r2SCAN gives Y3Ir2Si2 (Cmcm) a colour CIELAB (L*) of 74, a colour CIELAB (a*) of 4, a colour CIELAB (b*) of 3 and a colour CIELAB (C*) of 5.